| Compound | Space group | experimental value | Functional | Remark | Result |
|---|---|---|---|---|---|
| AgCa₁₁O₁₆Sr₄ | I4/mmm | - | r2SCAN | - | largest atomic magnetic moment 0.32 μB; net magnetization 0.00 T; energy of the lowest non-ferromagnetic order relative to the ferromagnetic state -2 meV per magnetic atom |
| PRuV | Pnma | - | r2SCAN | - | largest atomic magnetic moment 1.60 μB; net magnetization 0.00 T; abs(P(E_F)) 0.00 %; energy of the lowest non-ferromagnetic order relative to the ferromagnetic state -80 meV per magnetic atom |
| GdO₆SbTi | Pna2₁ | - | r2SCAN | the magnetic order is undecided | largest atomic magnetic moment 6.88 μB; net magnetization 0.00 T; energy of the lowest non-ferromagnetic order relative to the ferromagnetic state -1 meV per magnetic atom |
| Y6O | Pnma | - | r2SCAN | - | largest atomic magnetic moment 0.16 μB; net magnetization 0.00 T; abs(P(E_F)) 0.00 %; energy of the lowest non-ferromagnetic order relative to the ferromagnetic state -21 meV per magnetic atom |
| Cu₆₃W | Fm-3m | - | r2SCAN | - | largest atomic magnetic moment 0.53 μB |
| inverse perovskite Eu₃OPb | - | - | r2SCAN | - | largest atomic magnetic moment 6.69 μB; net magnetization 1.92 T; abs(P(E_F)) 96 %; energy of the lowest non-ferromagnetic order relative to the ferromagnetic state 22 meV per magnetic atom |
| GeHfV | I4/mmm | - | r2SCAN | - | largest atomic magnetic moment 1.17 μB; net magnetization 0.00 T; abs(P(E_F)) 0.00 %; energy of the lowest non-ferromagnetic order relative to the ferromagnetic state -33 meV per magnetic atom |
| double perovskite Ca₂IrMgO₆ | - | - | r2SCAN | - | largest atomic magnetic moment 1.13 μB; net magnetization 0.00 T; energy of the lowest non-ferromagnetic order relative to the ferromagnetic state -53 meV per magnetic atom |
| Fe₇Ta₆ μ phase | - | - | r2SCAN | - | largest atomic magnetic moment 2.60 μB; net magnetization 0.00 T; abs(P(E_F)) 0.00 %; energy of the lowest non-ferromagnetic order relative to the ferromagnetic state -16 meV per magnetic atom |
| CuGaTi₂ | P4/mmm | - | r2SCAN | the magnetic order is undecided | largest atomic magnetic moment 0.71 μB; net magnetization 0.35 T; abs(P(E_F)) 13 %; energy of the lowest non-ferromagnetic order relative to the ferromagnetic state 2 meV per magnetic atom |
| Fe3CoIn | Cm | - | r2SCAN | - | largest atomic magnetic moment 3.04 μB; net magnetization 1.72 T; abs(P(E_F)) 38 %; energy of the lowest non-ferromagnetic order relative to the ferromagnetic state 45 meV per magnetic atom |
| Cu4MnTe4 | P-3m1 | - | r2SCAN+rVV10 | - | largest atomic magnetic moment 4.34 μB; net magnetization 0.00 T; abs(P(E_F)) 0.00 %; energy of the lowest non-ferromagnetic order relative to the ferromagnetic state -4 meV per magnetic atom |
| CaN₂Sr | C2/m | - | r2SCAN | - | largest atomic magnetic moment 0.27 μB; net magnetization 0.00 T; energy of the lowest non-ferromagnetic order relative to the ferromagnetic state -61 meV per magnetic atom |
| F₇LiMn₂ | C2/c | - | r2SCAN+U | the magnetic order is undecided | largest atomic magnetic moment 3.29 μB; net magnetization 0.82 T; energy of the lowest non-ferromagnetic order relative to the ferromagnetic state 0.0 meV per magnetic atom |
| spinel Co₂O₄Si | - | Co2O4Si (olivine, Pnma): ordered moment = 3.3 μB (for Co, neutron diffraction) | HSE06 | the magnetic order is undecided | largest atomic magnetic moment 2.63 μB; net magnetization 1.04 T; energy of the lowest non-ferromagnetic order relative to the ferromagnetic state 25 meV per magnetic atom |
| Fe₃PtSb₈ | P2/m | - | r2SCAN | the magnetic order is undecided | largest atomic magnetic moment 2.09 μB; net magnetization 0.00 T; abs(P(E_F)) 0.00 %; energy of the lowest non-ferromagnetic order relative to the ferromagnetic state -22 meV per magnetic atom |
| A15 PdV₃ | - | - | r2SCAN | - | largest atomic magnetic moment 0.91 μB; net magnetization 0.00 T; abs(P(E_F)) 0.00 %; energy of the lowest non-ferromagnetic order relative to the ferromagnetic state -36 meV per magnetic atom |
| GdNi2Hg | Pmma | - | r2SCAN | the magnetic order is undecided | largest atomic magnetic moment 7.04 μB; net magnetization 0.00 T; abs(P(E_F)) 0.00 %; energy of the lowest non-ferromagnetic order relative to the ferromagnetic state -1 meV per magnetic atom |
| P₄Ti₇ | C2/m | - | r2SCAN | the magnetic order is undecided | largest atomic magnetic moment 0.12 μB; net magnetization 0.03 T; abs(P(E_F)) 9 %; energy of the lowest non-ferromagnetic order relative to the ferromagnetic state 1 meV per magnetic atom |
| CsK3 | P63/mmc | - | r2SCAN+rVV10 | the magnetic order is undecided | largest atomic magnetic moment 0.08 μB; net magnetization 0.02 T; abs(P(E_F)) 28 % |
| CuS₃₂Ti₁₅ | Cm | - | r2SCAN | the magnetic order is undecided | largest atomic magnetic moment 0.27 μB; net magnetization 0.01 T; energy of the lowest non-ferromagnetic order relative to the ferromagnetic state 0.0 meV per magnetic atom |
| Al₈Mn₄Tm | I4/mmm | - | r2SCAN | 4f moments left out | largest atomic magnetic moment 2.69 μB; net magnetization 0.00 T; abs(P(E_F)) 0.00 %; energy of the lowest non-ferromagnetic order relative to the ferromagnetic state -28 meV per magnetic atom |
| Be₁₅CrS₁₆ | R3m | - | r2SCAN | the magnetic order is undecided | largest atomic magnetic moment 3.15 μB; net magnetization 0.10 T; energy of the lowest non-ferromagnetic order relative to the ferromagnetic state 0.0 meV per magnetic atom |
| ScMnGe | P-62m | - | r2SCAN | - | largest atomic magnetic moment 3.55 μB; net magnetization 0.00 T; abs(P(E_F)) 0.00 %; energy of the lowest non-ferromagnetic order relative to the ferromagnetic state -54 meV per magnetic atom |